K2CaZn2Te4 (C2/m, No. 12) by r2SCAN meta-GGA (remark: doubtful) => hole mass (harmonic mean over directions) 0.583 m_e
CdZn2S3 (I-4m2), +0.75% biaxial strain in the (001) plane by r2SCAN meta-GGA => hole mass (harmonic mean over directions) 0.409 m_e, energy relative to the unstrained cell 0.490 meV/atom, mean in-plane stress, positive in tension 0.567 GPa
Sc2InYN4 (P2/m, No. 10) by MN15-L => hole mass (harmonic mean over directions) 0.452 m_e
LiGaSe2 (I-42d) by mBEEF => hole mass (harmonic mean over directions) 0.539 m_e
ordered In0.6Ga0.2Al0.2N (R3m, No. 160) by DFT (PBEsol) (remark: doubtful: the gap is so narrow that the bands may be inverted) => hole mass (harmonic mean over directions) 0.118 m_e
AgAuC2N2S2 (Pmn21, No. 31) by HISS => hole mass (harmonic mean over directions) 0.536 m_e, highest zone-centre vibration of the computed cell 2337 cm⁻¹
ordered Ba0.5Ca0.5Ge2O5 (P1, No. 1) by DFT (PBEsol) (remark: doubtful) => hole mass (harmonic mean over directions) 3.086 m_e
Ag3AlGa2Se6 (C2, No. 5) by r2SCAN meta-GGA => hole mass (harmonic mean over directions) 0.256 m_e, highest zone-centre vibration of the computed cell 355.2 cm⁻¹, energy of mixing from AgAlSe2 and AgGaSe2 in the P-4m2 structure 0.982 meV/atom
BeCd2Hg3Te6 (P3m1, No. 156) by r2SCAN meta-GGA => hole mass (harmonic mean over directions) 0.085 m_e
In4Ga3P7 (R3m, No. 160) by DFT (PBEsol) => hole mass (harmonic mean over directions) 0.159 m_e, shear modulus (Hill average) 38.20 GPa, Young's modulus (Hill average) 97.43 GPa, elastic constant C11 127.8 GPa, elastic constant C12 45.21 GPa
CuTaO3 (R-3c, No. 167) by r2SCAN meta-GGA => hole mass (harmonic mean over directions) 2.445 m_e
ordered ZnSe0.25Te0.75 (Pmm2, No. 25) by r2SCAN+D4 (remark: doubtful) => hole mass (harmonic mean over directions) 0.253 m_e